crystal & system & method & remark & result \\
\hline
InGaZnO$_{4}$ (amorphous, low density, 5.53 g/cm³) & H atom (neighbours Ga at 1.66 Å (which has 3 O), In at 2.17 Å (3 O), In at 2.34 Å (5 O); nearest O at 2.54 and 2.73 Å) at an O vacancy holding one H (charge 0; as H on metal; the missing O was bonded to 2 In, 1 Ga and 1 Zn; nearest metals Ga at 1.8 Å, In at 2.0 Å, In at 2.5 Å, Zn at 2.6 Å and In at 3.2 Å) & r²SCAN & a learned potential made the glass; this form is never the stable one in HSE06 & s-orbital spin population in the atom's PAW sphere 0.025 electrons \\
Ga-Zn-O in the amorphous phase (Ga:Zn at. ratio 1:5) & O atom (neighbours Ga at 1.85 Å (which has 3 O), Ga at 1.93 Å (5 O), Zn at 2.10 Å (4 O), Zn at 2.20 Å (4 O); 2.34 Å from the defect) at an O vacancy with one H 2.4 Å away (charge 0; as H on metal; the missing O was bonded to 1 Ga and 3 Zn; the metals nearest to the vacant site are Ga at 1.7 Å, Zn at 2.1 Å, Zn at 2.1 Å, Zn at 2.5 Å and Ga at 3.2 Å) & r²SCAN & a learned potential made the glass; this form is never the stable one in HSE06 & s-orbital spin population in the atom's PAW sphere 0.007 electrons; p contribution to the atom's net spin in its projector augmented-wave (PAW) sphere 0.066 electrons \\
Ga-Zn-O in the amorphous phase (Ga:Zn at. ratio 2:1) & O atom (neighbours Ga at 1.80 Å (which has 3 O), Ga at 1.84 Å (4 O), Zn at 2.00 Å (4 O); 2.81 Å from the defect) at an O vacancy (charge +1; the missing O was bonded to 2 Ga and 1 Zn; nearest metals Ga at 1.7 Å, Ga at 1.7 Å, Zn at 2.1 Å, Zn at 3.6 Å and Zn at 3.8 Å) & LAK on r2SCAN geometries & a learned potential made the glass; this form is never the stable one in HSE06 & s-orbital spin population in the atom's PAW sphere 0.004 electrons; p contribution to the atom's net spin in its projector augmented-wave (PAW) sphere 0.051 electrons \\
amorphous mixed oxide of indium, gallium and zinc in the atomic proportions 5:1:3 & O atom (neighbours Ga at 1.82 Å (which has 3 O), Ga at 1.83 Å (4 O), Zn at 2.08 Å (5 O); 3.19 Å from the defect) at an O vacancy holding one H (charge 0; as H on metal; the missing O was bonded to 1 Ga and 2 Zn; nearest metals Zn at 1.6 Å, Zn at 2.0 Å, Ga at 2.3 Å, In at 3.1 Å and Ga at 3.4 Å) & r²SCAN & a learned potential made the glass; it may ionize in a larger cell; this form is never the stable one in HSE06 & s-orbital spin population in the atom's PAW sphere 0.006 electrons; p contribution to the atom's net spin in its projector augmented-wave (PAW) sphere 0.041 electrons \\
In-Zn-O in the amorphous phase (In:Zn at. ratio 1:2) & In atom (neighbours O at 2.13, 2.13, 2.14, 2.28 and 2.31 Å; nearest metal Zn at 2.97 Å; 2.2 Å from the defect) at an O vacancy with one H 2.0 Å away (charge 0; as H on metal; the missing O was bonded to 2 In and 2 Zn; the metals nearest to the vacant site are Zn at 1.9 Å, In at 2.0 Å, In at 2.2 Å, Zn at 3.0 Å and Zn at 3.3 Å) & HSE06 on r2SCAN geometries & a learned potential made the glass; it may ionize in a larger cell; this form is never the stable one in HSE06 & s-orbital spin population in the atom's PAW sphere 0.024 electrons; p contribution to the atom's net spin in its projector augmented-wave (PAW) sphere 0.021 electrons; d-orbital spin population in the atom's PAW sphere 0.007 electrons \\
amorphous mixed oxide of indium, gallium and zinc in the atomic proportions 1:1:2 & H atom (neighbours Ga at 1.66 Å (which has 4 O), In at 2.17 Å (4 O); nearest O at 2.38 and 2.51 Å) at an O vacancy with one H 2.2 Å away (charge 0; as H on metal; the missing O was bonded to 2 Ga and 1 Zn; the metals nearest to the vacant site are Ga at 1.9 Å, Zn at 2.5 Å, Ga at 2.7 Å, Zn at 3.1 Å and Zn at 3.2 Å) & r²SCAN & a learned potential made the glass; this form is never the stable one in HSE06 & s-orbital spin population in the atom's PAW sphere 0.004 electrons \\
amorphous In-Ga-Zn oxide (In:Ga:Zn = 1:2:1) & In atom (neighbours O at 2.10, 2.15, 2.15, 2.18, 2.20 and 2.27 Å; nearest metal In at 3.17 Å; 4.59 Å from the defect) at an O vacancy holding one H (charge 0; as H on metal; the missing O was bonded to 1 In, 2 Ga and 1 Zn; nearest metals Ga at 1.8 Å, In at 1.9 Å, Zn at 2.6 Å, Ga at 2.6 Å and In at 3.6 Å) & HSE06 on r2SCAN geometries & a learned potential made the glass; this form is never the stable one in HSE06 & s-orbital spin population in the atom's PAW sphere 0.003 electrons; p contribution to the atom's net spin in its projector augmented-wave (PAW) sphere 0.002 electrons; d-orbital spin population in the atom's PAW sphere 0.001 electrons \\
amorphous In-Zn oxide (In:Zn = 5:1) & Zn atom (neighbours O at 1.93, 1.98, 1.98 and 2.11 Å; nearest metal Zn at 3.15 Å; 4.17 Å from the defect) at interstitial H (charge 0; as H on metal; nearest metals Zn at 1.8 Å, In at 2.2 Å, In at 2.8 Å, In at 3.0 Å and Zn at 3.1 Å) & r²SCAN & a learned potential made the glass; the structure isn't a minimum in HSE06; this form is never the stable one in HSE06 & s-orbital spin population in the atom's PAW sphere -0.003 electrons; p contribution to the atom's net spin in its projector augmented-wave (PAW) sphere 0.004 electrons; d-orbital spin population in the atom's PAW sphere 0.023 electrons \\
Ga-Zn-O in the amorphous phase (Ga:Zn at. ratio 5:1) & Ga atom (neighbours O at 1.84, 1.87, 1.92, 1.97 and 2.06 Å; nearest metal Ga at 2.76 Å; 4.27 Å from the defect) at interstitial H (charge 0; as unbonded H; nearest metals Zn at 2.4 Å, Ga at 2.6 Å, Ga at 2.7 Å, Ga at 2.7 Å and Ga at 2.8 Å) & LAK on r2SCAN geometries & a learned potential made the glass; this form is never the stable one in HSE06 & s-orbital spin population in the atom's PAW sphere 0.002 electrons; p contribution to the atom's net spin in its projector augmented-wave (PAW) sphere 0.002 electrons; d-orbital spin population in the atom's PAW sphere 0.001 electrons \\
In-Zn-O in the amorphous phase (In:Zn at. ratio 2:1) & O atom (neighbours Zn at 1.92 Å (which has 3 O), In at 2.14 Å (6 O), In at 2.16 Å (4 O), Zn at 2.16 Å (4 O); 2.55 Å from the defect) at an O vacancy with one H 2.6 Å away (charge 0; as H on metal; the missing O was bonded to 3 In and 1 Zn; the metals nearest to the vacant site are In at 1.8 Å, Zn at 1.9 Å, In at 2.2 Å, In at 2.7 Å and In at 3.4 Å) & LAK on r2SCAN geometries & a learned potential made the glass; the structure isn't a minimum in HSE06; it may ionize in a larger cell; this form is never the stable one in HSE06 & s-orbital spin population in the atom's PAW sphere 0.005 electrons; p contribution to the atom's net spin in its projector augmented-wave (PAW) sphere 0.051 electrons \\
amorphous In-Ga-Zn oxide (In:Ga:Zn = 1:1:4) & Zn atom (neighbours O at 1.95, 1.97, 2.04 and 2.05 Å; nearest metal Zn at 2.84 Å; 6.15 Å from the defect) at an O vacancy holding one H (charge 0; as H on metal; the missing O was bonded to 1 In and 2 Zn; nearest metals Zn at 1.8 Å, Zn at 1.9 Å, In at 2.5 Å, Zn at 2.8 Å and In at 3.0 Å) & HSE06 on r2SCAN geometries & a learned potential made the glass; this form is never the stable one in HSE06 & s-orbital spin population in the atom's PAW sphere 0.002 electrons; p contribution to the atom's net spin in its projector augmented-wave (PAW) sphere 0.002 electrons; d-orbital spin population in the atom's PAW sphere 0.001 electrons \\
amorphous In-Zn oxide (In:Zn = 1:1) & O atom (neighbours Zn at 2.00 Å (which has 4 O), In at 2.12 Å (6 O), In at 2.13 Å (3 O), In at 2.25 Å (6 O); 3.93 Å from the defect) at an O vacancy holding one H (charge 0; as H on metal; the missing O was bonded to 2 In and 1 Zn; nearest metals Zn at 1.9 Å, In at 2.1 Å, In at 2.9 Å, In at 3.2 Å and In at 3.4 Å) & r²SCAN & a learned potential made the glass; it may ionize in a larger cell; this form is never the stable one in HSE06 & s-orbital spin population in the atom's PAW sphere 0.005 electrons; p contribution to the atom's net spin in its projector augmented-wave (PAW) sphere 0.041 electrons \\
amorphous mixed oxide of indium, gallium and zinc in the atomic proportions 1:4:1 & H atom (nearest O at 0.966 and 2.48 Å; its O has Ga at 1.94 Å (which has 6 O), In at 2.28 Å (6 O)) at an O vacancy with one H 3.0 Å away (charge 0; as a hydroxyl; the missing O was bonded to 1 In and 2 Ga; the metals nearest to the vacant site are Ga at 1.4 Å, In at 1.7 Å, Ga at 1.7 Å, Ga at 3.3 Å and Ga at 3.4 Å) & HSE06 on r2SCAN geometries & a learned potential made the glass; it may ionize in a larger cell & s-orbital spin population in the atom's PAW sphere 0.000 electrons \\
amorphous In-Ga-Zn oxide (In:Ga:Zn = 2:3:1) & In atom (neighbours O at 2.07, 2.12 and 2.16 Å; H at 1.97 Å; nearest metal Ga at 2.99 Å; 1.79 Å from the defect) at an O vacancy with one H 2.3 Å away (charge 0; as H on metal; the missing O was bonded to 2 In and 1 Ga; the metals nearest to the vacant site are Ga at 1.7 Å, In at 1.8 Å, In at 2.5 Å, Ga at 2.9 Å and Zn at 3.1 Å) & LAK on r2SCAN geometries & a learned potential made the glass; this form is never the stable one in HSE06 & s-orbital spin population in the atom's PAW sphere 0.043 electrons; p contribution to the atom's net spin in its projector augmented-wave (PAW) sphere 0.040 electrons; d-orbital spin population in the atom's PAW sphere 0.011 electrons \\
Ga-Zn-O in the amorphous phase (Ga:Zn at. ratio 1:1) & O atom (neighbours Ga at 1.90 Å (which has 4 O), Zn at 1.99 Å (3 O), Zn at 2.02 Å (4 O), Zn at 2.12 Å (4 O); 3.71 Å from the defect) at an O vacancy holding one H (charge 0; as H on metal; the missing O was bonded to 2 Ga and 1 Zn; nearest metals Ga at 1.7 Å, Ga at 1.9 Å, Zn at 2.3 Å, Zn at 3.0 Å and Zn at 3.3 Å) & LAK on r2SCAN geometries & a learned potential made the glass; it may ionize in a larger cell; this form is never the stable one in HSE06 & s-orbital spin population in the atom's PAW sphere 0.004 electrons; p contribution to the atom's net spin in its projector augmented-wave (PAW) sphere 0.024 electrons \\
amorphous mixed oxide of indium, gallium and zinc in the atomic proportions 1:3:2 & Ga atom (neighbours O at 1.86, 1.88 and 2.01 Å; nearest metal Zn at 2.61 Å; 2.84 Å from the defect) with the most spin in its sphere at an O vacancy holding one H (charge 0; as H on metal; the missing O was bonded to 1 In and 2 Ga; nearest metals Ga at 1.7 Å, In at 2.2 Å, Ga at 2.8 Å, Ga at 2.8 Å and Ga at 3.3 Å) & r²SCAN & a learned potential made the glass; this form is never the stable one in HSE06 & s-orbital spin population in the atom's PAW sphere 0.178 electrons; p contribution to the atom's net spin in its projector augmented-wave (PAW) sphere 0.122 electrons; d-orbital spin population in the atom's PAW sphere 0.001 electrons \\
In-Ga-O in the amorphous phase (In:Ga at. ratio 1:2) & O atom (neighbours Ga at 1.87 Å (which has 5 O), Ga at 1.87 Å (3 O), Ga at 1.88 Å (4 O); 2.77 Å from the defect) at an O vacancy holding one H (charge 0; as H on metal; the missing O was bonded to 2 In and 2 Ga; nearest metals Ga at 1.8 Å, In at 2.0 Å, In at 2.3 Å, Ga at 2.5 Å and Ga at 3.7 Å) & HSE06 on r2SCAN geometries & a learned potential made the glass; it may ionize in a larger cell; this form is never the stable one in HSE06 & s-orbital spin population in the atom's PAW sphere 0.010 electrons; p contribution to the atom's net spin in its projector augmented-wave (PAW) sphere 0.044 electrons \\